First-principles data

Within DFT-r2SCAN, BeLa₂O₄ [I4/mmm, #139] is found to have a B0 of 176 GPa. Ge7Se12F4 [P-4] was studied in r²SCAN+rVV10, where its B0 equals 18 GPa. ZrHf₂B₆ [P6/mmm, #191] was studied in DFT-r2SCAN, where its B0 equals 252 GPa. Within DFT-r2SCAN, Ru₂LaCaGe₂ [Pmma, #51] is found to have a B0 of 70 GPa. LuVO3 [Pnma] was studied in DFT-r2SCAN, where its B0 equals 205 GPa. ordered Mg₀.₅Hg₀.₅S [I4̄2d, #122] was studied in r²SCAN+rVV10, where its B0 equals 61 GPa. Within r²SCAN+rVV10, SnHf₃S₈ [P3̄m1, #164] is found to have a B0 of 37 GPa. Within DFT-r2SCAN, AlCo₈Fe₇ [Pm3̄m, #221] is found to have a B0 of 201 GPa. Al₂Co₃FeTa₂ [Pn3̄m, #224] was studied in DFT-r2SCAN, where its B0 equals 205 GPa. Ta₂Sc₅C₆Br [R3̄m, #166] was studied in DFT-r2SCAN, where its B0 equals 166 GPa. Within DFT-r2SCAN, Zr3Co11Cd2B2 [R-3m] is found to have a B0 of 166 GPa. Within DFT-r2SCAN, Zn₃Pd₄Ti [P2₁, #4] is found to have a B0 of 157 GPa. Within DFT-r2SCAN, Hf₃Gd₂ [Cmcm, #63] is found to have a B0 of 60 GPa. Within DFT-r2SCAN, Zr₈Hf₄C₈S₅ [Pm, #6] is found to have a B0 of 168 GPa. CuMoN2 [P-6m2] was studied in DFT-r2SCAN, where its B0 equals 234 GPa. CuNdSi [P6₃/mmc, #194] was studied in DFT-r2SCAN, where its B0 equals 94 GPa. TlZr2Se4 [Cmcm] was studied in r²SCAN+rVV10, where its B0 equals 65 GPa. Sr53Sn27 [F-43m] was studied in DFT-r2SCAN, where its B0 equals 26 GPa. Within DFT-r2SCAN, Ag3SiO4 [P4/nmm] is found to have a B0 of 92 GPa. Within DFT-r2SCAN, Mo₄Cu₂O₁₃ [P1̄, #2] is found to have a B0 of 55 GPa. CaGe₃ [Cmcm, #63] was studied in DFT-r2SCAN, where its B0 equals 57 GPa. Ta₂HfB₂C₂ [R3̄m, #166] was studied in DFT-r2SCAN, where its B0 equals 305 GPa. BiMgRb [P4/nmm, #129] was studied in DFT-r2SCAN, where its B0 equals 20 GPa. Within DFT-r2SCAN, Ra₂GeO₄ [Cmce, #64] is found to have a B0 of 73 GPa. Within DFT-r2SCAN, Au₇Pd₃ [C2/m, #12] is found to have a B0 of 163 GPa. TaHfO₃N [P2₁, #4] was studied in DFT-r2SCAN, where its B0 equals 241 GPa. Within r²SCAN+rVV10, IrLi [P6₃/mmc, #194] is found to have a B0 of 161 GPa. Within DFT-r2SCAN, V₄TiO₁₂ [P2₁3, #198] is found to have a B0 of 62 GPa. Within DFT-r2SCAN, Fe₂Ge [Pbcm, #57] is found to have a B0 of 132 GPa. Hf₄Lu₂SrS₁₂ [C2/m, #12] was studied in r²SCAN+rVV10, where its B0 equals 40 GPa. ScAl3Te6 [P-31c] was studied in r²SCAN+rVV10, where its B0 equals 14 GPa. Within DFT-r2SCAN, ordered PdSb₁.₇₅P₀.₂₅ [R3, #146] is found to have a B0 of 99 GPa.